Computed values

Q: What does r2SCAN+rVV10 give for the band of the antisymmetric N-C stretch of CH3 bonded to N (mixed with the rock of CH3 bonded to N; one mode per cell) at the reacting site after the step SiMe3(NMe2) → SiMe3* + NMe2* on clean β-Si3N4(0001) surface (slab model with a cell area of 1.5 nm²) (remark: such values missed their lab check in r2SCAN+rVV10; the product may have lower forms)?
A: The harmonic frequency is 1191 1/cm and the harmonic frequency with H replaced by D is 1171 1/cm.

Q: What does rev-vdW-DF2 give for an antiparallel bilayer of boron phosphide in Ab Cb stacking (site letters run upward through the stack, cations lowercase and anions uppercase) (remark: not checked against measurements)?
A: The valence-band maximum (VBM) vs. vacuum above the slab is -5.338 eV and the EC − E_vac,top is -4.911 eV.

Q: What does HSE06 on r2SCAN geometries give for a Ga atom (bonded to 4 O; 3.88 Å from the defect) at an O vacancy holding one H (charge +1; as H on metal; the missing O was bonded to 1 In and 2 Ga; nearest metals Ga at 1.8 Å, In at 2.3 Å, Ga at 3.0 Å, Ga at 3.6 Å and Ga at 3.7 Å) in amorphous In-Ga oxide (In:Ga = 1:5) (remark: such values missed their lab check; a learned potential made the glass; includes a lasting rearrangement of the glass; the sign means little, as η is near 1)?
A: The C_Q(⁷¹Ga) is 18.1 MHz.

Q: What does r2SCAN on HSE06 geometries give for B on Al's site next to C on N's site in wurtzite AlN in P63mc (charge 0, spin 1/2, about C1 symmetry, nucleus: N with 4 Al at 1.89 to 1.91 Å, 3.03 Å from the atom with the most spin)?
A: The CQ(¹⁴N) is 0.38 MHz and the local spin population from Voronoi analysis is 0.054 electrons.

Q: What does optB88-vdW//rev-vdW-DF2 give for the B-precovered Mo(110) slab (24.0 B atoms/nm²) with adsorbed Mo(acac)3 (1.75 nm² cell, acac: acetylacetonate) (remark: the same calculation in rev-vdW-DF2 missed its lab check on clean surfaces; the search may have missed a lower arrangement of the layer; it binds differently on the clean surface)?
A: The coverage-induced change in adsorption energy from the clean surface (positive if weaker) is 4.19 eV.

Q: What does r2SCAN on r2SCAN+rVV10 geometries give for an O atom (in CO2; bonded to C, and to 3 Ti of the surface) of reacted CO2 (turned into CHNO2 (with NH from the slab, on Ti)) on fully NH-covered TiN(111), with NH on the N sites that continue the bulk lattice (adsorbate coverage of 1.08 per nm²) (remark: an idealized termination; other products may be lower)?
A: The ground-state Bader charge of O is -1.23 e, the atoms-in-molecules (AIM) charge on O with the core vacancy present and its charge counted is -0.77 e and the adsorbate's uptake of Bader electrons in response to core ionisation (overstates the charge transfer) is 0.51.

Task: estimate the ωB97X-D3(BJ) result for the gas-phase reaction W(NH2)3Cl3 + NH3 → W(NH2)4Cl2 + HCl.
Answer: new W–N bond length in the first product 1.95 Å, W–N Mayer bond order in the first product (new bond) 1.36, Hirshfeld charge of W in the first product 0.67 e, length of the newly formed H–Cl bond in the second product 1.28 Å and second-product Mayer bond order for the newly created H–Cl bond 0.99

Q: What does PBEsol on r2SCAN geometries give for Ir in solid solution in B2Zr in P6/mmm, No. 191 (rich limits from the elemental reference phases or the onset of spontaneous vacancy formation, neglecting secondary compound phases) (remark: not checked against measurements; may not be converged with the cell's size; this route is in doubt)?
A: The Q_int (equilibrium, Zr-rich, from the most stable site) is 8.56 eV and the Q_int (equilibrium, B-rich, from the most stable site) is 9.41 eV.

Q: What does optB88-vdW//rev-vdW-DF2 give for Al(CH3)Cl* → AlCl* + CH3* on Al/Ru-terminated RuAl(110) (remark: the same calculation in rev-vdW-DF2 missed its lab check)?
A: The energy barrier for the surface reaction from the adsorbed initial state is 0.19 eV.

Task: estimate the harmonic transition-state theory on rev-vdW-DF2 result for the reaction Ta((CH3)3CN)(N(CH3)2)2N* + H* → Ta((CH3)3CN)(N(CH3)2)N* + HN(CH3)2* on N-terminated ε-TaN(10-11) (remark: this method missed its lab check on barriers).
Answer: log10 of the forward rate constant in s⁻¹ at 200 °C, per site at unit coverages -6.7, log10 of the forward rate constant in s⁻¹ at 300 °C, per site at unit coverages -3.5, log10 of the forward rate constant in s⁻¹ at 400 °C, per site at unit coverages -1.2 and log10(k_rev/s⁻¹) at 300 °C, per site at unit coverages -2.9

Task: estimate the DFT-r2SCAN result for Mn at the coincidence interface of Mo(110) with TiN(001) (one solute atom per 0.84 nm², matched at 12:10 surface cells, rotated by 26.2°, TiN strained by -1.9% and -4.1%) (remark: not checked against measurements; an idealized interface, with no sites tried inside the TiN).
Answer: lowest segregation energy, referenced to a substitutional site in bulk Mo (negative values favour segregation) -0.40 eV

Task: estimate the rev-vdW-DF2 result for an ordered monolayer of the phosphonic acid C8H19O3P (R-PO(OH)2 → RPO3* + H2, R = octyl) on pristine Rh(111) (surface density 3.22 molecules per nm², 1 in each cell) (remark: this kind of calculation missed its lab check; such changes were mostly too negative).
Answer: work-function modification Δϕ due to the coating -0.86 eV

Task: estimate the ωB97M-V//PBE0-D3(BJ) result for the gas-phase reaction Ni(PF3)3 → Ni(PF3)2 + PF3 (remark: this method missed its lab check).
Answer: Gibbs free energy change of the reaction at 500 K and 1 bar 53 kJ mol⁻¹ and Gibbs free energy change of the reaction at 700 K and 1 bar 17 kJ mol⁻¹

Task: estimate the DFT-r2SCAN result for a Ga atom (bonded to 4 O; 3.42 Å from the defect) at an O vacancy (charge +2; the missing O was bonded to 4 Ga; nearest metals Ga at 2.1 Å, Ga at 2.1 Å, Ga at 2.3 Å, Ga at 2.4 Å and Ga at 3.1 Å) in Ga2O3 (amorphous) (remark: such values missed their lab check; a learned potential made the glass).
Answer: C_Q(⁷¹Ga) 12.1 MHz and asymmetry parameter η of the electric field gradient tensor 0.72

Q: What does DD-r2SCAN give for a Ta dopant on a Hf site neighboring an Al dopant on a Hf site (TaHf–AlHf) in o-HfO2 in Pca21, No. 29 (most favourable atomic arrangement for each defect charge) (remark: the supercell may bias an open shell's anisotropy; not checked against measurements)?
A: The sensitivity of the defect formation energy to biaxial tensile strain in the (001) plane, charge state -1, electron chemical potential at the VBM is 71 meV/% and the linear coefficient of E_f(ε) for uniaxial stress in the [100] direction, ε > 0 in tension, charge state -1, εF at the VBM is 14 meV/%.

Task: estimate the r2SCAN+rVV10 on rev-vdW-DF2 geometries result for an ordered monolayer of the amine C10H6F17N (R-NH2 → RNH2*, R = 1H,1H,2H,2H-perfluorodecyl) on pristine Cu(110) (surface density 3.19 molecules per nm², 2 in each cell) (remark: not checked against measurements).
Answer: work function Φ of the uncoated substrate 4.56 eV

Task: estimate the PBEsol on HSE06 geometries result for a Ge dopant on a La site (GeLa) in hexagonal La2O3 in P-3m1, No. 164 (charge -2, spin 1/2, about C1 symmetry, nucleus: La with 7 O at 2.34 to 2.81 Å, 3.89 Å from the atom with the most spin) (remark: this charge is never the stable one).
Answer: local spin population from Voronoi analysis 0.007 electrons

Task: estimate the HSE06 on r2SCAN geometries result for an O atom (bonded to 3 In; 2.79 Å from the defect) at interstitial H (charge +1; as a hydroxyl; nearest metals In at 2.5 Å, In at 2.6 Å, In at 2.7 Å, In at 2.8 Å and In at 3.0 Å) in In2O3 (amorphous) (remark: such values missed their lab check; a learned potential made the glass).
Answer: NQCC C_Q for ¹⁷O 4.86 MHz

Task: estimate the DFT-r2SCAN result for an O atom (bonded to 2 Ga and 1 Zn; 3.68 Å from the defect) at an O vacancy (charge +2; the missing O was bonded to 2 Ga and 1 Zn; nearest metals Ga at 1.9 Å, Ga at 2.2 Å, Zn at 2.5 Å, Ga at 3.4 Å and Ga at 3.5 Å) in amorphous gallium zinc oxide with an atomic Ga:Zn ratio of 2:1 (remark: such values missed their lab check; a learned potential made the glass).
Answer: NQCC C_Q for ¹⁷O 4.65 MHz and asymmetry parameter η of the electric field gradient tensor 0.51

Task: estimate the HSE06 on r2SCAN+rVV10 geometries result for polar orthorhombic (Pca21) Hf0.5Zr0.5O2 with Sn on 6.25% of the cation sites ((001) film, -2% biaxial strain, Hf15Zr15Sn2O64 SQS cell, homogeneous polarization switching via the tetragonal phase) (remark: not checked against measurements).
Answer: barrier height for polarization switching 60.1 meV per formula unit

Task: estimate the optB88-vdW//rev-vdW-DF2 result for the reaction HCOOH* → HCO* + OH* on Ru(0001) precovered with 1.9 (MeCp) per nm² (1.59 nm² cell) (remark: the same calculation in rev-vdW-DF2 missed its lab check on clean surfaces' barriers; the clean surface's cell may differ in width).
Answer: transition-state energy relative to that on the clean surface, both referenced to the gas phase 0.02 eV

Task: estimate the ωB97M-V//ωB97X-D3(BJ) result for the gas-phase dissociation YH(NEtMe)2⁻ → YH(NEtMe) + NEtMe⁻ (remark: not checked against measurements).
Answer: ΔE_diss(0 K) 3.52 eV

Task: estimate the r2SCAN-D4/SMD//B3LYP-D4 with no outer waters result for the aqueous complexation reaction [Mn(C2H3N3)(H2O)5]2+ + C2H3N3 = [Mn(C2H3N3)2(H2O)4]2+ + H2O (ligand, in any protonation state: 1,2,4-triazole) (remark: the same calculation in ωB97M-V/SMD missed its lab check; the method's mean absolute error on like measurements is 10.1 log units).
Answer: log10 of the association constant at 25 °C -0.5

Task: estimate the DFT-r2SCAN result for an O atom (bonded to 3 In and 1 Zn; 3.79 Å from the defect) at interstitial H (charge +1; as a hydroxyl; nearest metals Zn at 2.4 Å, Zn at 2.5 Å, In at 2.6 Å, Ga at 2.6 Å and Ga at 2.8 Å) in In-Ga-Zn oxide (amorphous, 4:1:1 metal atomic ratio) (remark: not checked against measurements; a learned potential made the glass; without the cell's charged background, about 0.2 eV higher per unit of positive charge; with the core hole its sign may differ).
Answer: initial-state chemical shift of the O 1s binding energy from its mean in the defect-free film 0.43 eV and initial-state O 1s core-level binding energy shift relative to the same atom in the defect-free structure 0.09 eV